First-principles data

- F4 Mg1 Tl2 in I4/mmm: LDA formation enthalpy -2.60 eV atom⁻¹